Calculated properties

| Compound | Case | Method | Remark | Reactive adsorption energy from the gas (negative if exothermic) [eV] |
|---|---|---|---|---|
| Hf(NMe2)4 adsorbed on amorphous HfO2 with 6.7 OH per nm² | coverage 0.84 per nm², reacted: HfC8H25N4 (with H from the surface, on Hf and O) | HSE06-D3//r2SCAN+rVV10 | not checked against measurements; one small patch, and a learned potential made the glass; other products may be lower | -3.05 |
| GeCl4 adsorbed on bare Ge(100), with buckled dimers (p(2×2)) | coverage 0.78 per nm², reacted: split into GeCl2 (on Ge) and 2 × Cl (on Ge), 2 Ge-Cl bonds opened | RPBE-D3//r2SCAN+rVV10 | the same calculation in r2SCAN+rVV10 missed its lab check; other products may be lower | -2.65 |
| ClF3 adsorbed on bare α-Al2O3(0001) | coverage 0.73 per nm², reacted: split into F2Cl (on Al) and F (on Al), 1 Cl-F bond opened | RPBE-D3//r2SCAN+rVV10 | not checked against measurements; other products may be lower | -4.52 |
| F$_{2}$ on 1 ML H-capped Si(110) (one H atop each top Si) | coverage 0.80 per nm², reacted: split into 2 × F (on Si), 1 F-F bond opened | RPBE-D3//r2SCAN+rVV10 | not checked against measurements | -7.05 |
| RuCp2/Ru(0001) adsorption system with no coadsorbates | coverage 0.99 per nm², reacted: split into RuC10H9 (on Ru) and H (on Ru), 2 Ru-C and 1 C-H bonds opened | rev-vdW-DF2 | the same calculation in r2SCAN+rVV10 missed its lab check; other products may be lower | -2.28 |
| SiMe3Cl adsorbed on bare monoclinic ZrO2(-111) | coverage 0.75 per nm², reacted: split into SiC3H9 (on O) and Cl (on Zr), 1 Si-Cl bond opened | r2SCAN+rVV10 | not checked against measurements; other products may be lower | -2.46 |
| HCl adsorbate on the clean (110) face of rutile-structured SnO$_{2}$ | coverage 0.78 per nm², reacted: split into Cl (on Sn) and H (on O), 1 Cl-H bond opened | HSE06-D3//r2SCAN+rVV10 | not checked against measurements; depends on the slab's thickness | -2.51 |
| atomic O adsorbed on diamond(111), with one H on each top C atom | coverage 1.14 per nm², reacted: OH (with H from the surface, on C) | HSE06-D3//r2SCAN+rVV10 | not checked against measurements; other products may be lower | -4.36 |
| dicobalt hexacarbonyl tert-butylacetylene adsorbed on Ir(111), with a quarter layer of O in fcc hollows (2×2) | coverage 0.98 per nm², reacted: split into Co2C10H10O4 (on Ir), CO (on Ir and O) and CO2 (with O from the surface, unbound), 3 Co-C bonds opened and 1 Co-C bond formed | r2SCAN+rVV10 | not checked against measurements; other products may be lower | -5.17 |
| AlMe2Cl adsorbed on amorphous SiO2 with 4.1 F per nm² | coverage 0.69 per nm², reacted: split into AlCH3Cl (on O) and CH3 (on Si), 1 Al-C bond opened | ωB97M-V//r2SCAN+rVV10 | not checked against measurements; one small patch, and a learned potential made the glass; counts from the monomer, though the vapour can be largely dimers; the surface is metastable, as it has a lower form; other products may be lower | -2.08 |
| SiH$_{3}$(NiPr$_{2}$) on clean AlN(10$\bar{1}$0) | coverage 1.08 per nm², reacted: split into SiC6H16N (on Al and N) and H (on Al), 1 Si-H bond opened | HSE06-D3//r2SCAN+rVV10 | not checked against measurements; other products may be lower | -4.03 |
| BCl$_{3}$ adsorption on clean Ia-3 Y$_{2}$O$_{3}$(111) | coverage 0.52 per nm², reacted: split into BCl2 (on O) and Cl (on Y), 1 B-Cl bond opened | rev-vdW-DF2//r2SCAN+rVV10 | not checked against measurements; other products may be lower | -3.89 |
| HCl on clean ZrN(100) | coverage 0.73 per nm², reacted: split into Cl (on Zr) and H (on Zr), 1 Cl-H bond opened | rev-vdW-DF2 | the same calculation in r2SCAN+rVV10 missed its lab check; the program warned about an electronic state | -2.37 |
| DEZn adsorbed on clean Al(111) | coverage 0.91 per nm², reacted: split into ZnC2H5 (on Al) and C2H5 (on Al), 1 Zn-C bond opened | r2SCAN+rVV10 | this method missed its lab check; other products may be lower | -1.14 |
| GeH$_{4}$ on clean Mo(110) | coverage 0.89 per nm², reacted: split into GeH (on Mo) and 3 × H (on Mo), 3 Ge-H bonds opened | RPBE | the same calculation in r2SCAN+rVV10 missed its lab check | -3.40 |
| Sn(NMe2)4 adsorbed on bare Cu(111) | coverage 0.67 per nm², reacted: split into SnC6H18N3 (on Cu) and C2H6N (on Cu), 1 Sn-N bond opened | rev-vdW-DF2 | the same calculation in r2SCAN+rVV10 missed its lab check; other products may be lower | -2.55 |